Simulation summary

- entrance-channel complex of the gas-phase MoBr₄ + BCl₃ → MoBr₃Cl + BBrCl₂ exchange reaction, triplet: ωB97X-D3(BJ) length of the Mo–Br bond that is cleaved in the reaction 2.37 Å, molybdenum-bromine bond order from Mayer analysis for the bond that the reaction breaks 1.13, length of the B–Cl bond that is cleaved in the reaction 1.74 Å, boron-chlorine bond order from Mayer analysis for the bond that the reaction breaks 1.28, r(Mo–Cl) for the bond made in the reaction 3.73 Å, MBO of the Mo–Cl bond that forms in the reaction 0.04